Simulation summary

formula, symmetry, method, volume [Å³ per atom]
RbCsMgBrCl3, #107, vdW-DF2, 32.9
Mg2CdZn2O5, #119, DFT-HSE06, 12.7